DFT results

Compound  Space group  System  Theory  Result
Ge2MgO7Zr  C2, No. 5  neutral O self-interstitial, 33-atom cell, from the pure elements  DFT-PBEsol  defect formation energy 2.34 eV
GeInN2Ti4  P-6m2, No. 187  C-on-N substitution, 1 in 8  hybrid DFT (HSE06)  average DOS within approximately ±0.4 eV of the Fermi level 0.400 states/eV per atom